Simulation summary

Crystal, Symmetry, Method, Remark, Energy of mixing from MgZn5S5Se and MgHg5S5Se in the Cm structure [meV/atom]
MgZn₂Hg₃S₅Se, #8, LAK, doubtful: it includes the strain energy of another functional's geometry, 11.29